amorphous InGaZnO₄ generated with a cooling rate of 270 K/ps, O atom (bonded to 2 In and 2 Zn; 3.80 Å from the defect) at an O vacancy (charge +2; the missing O was bonded to 1 In, 1 Ga and 1 Zn; nearest metals In at 2.6 Å, Zn at 2.7 Å, Zn at 2.8 Å, Ga at 2.9 Å and In at 3.1 Å) | LAK on r2SCAN geometries (remark: such values missed their lab check; a learned potential made the glass; includes a lasting rearrangement of the glass) | C_Q(¹⁷O): 2.45 MHz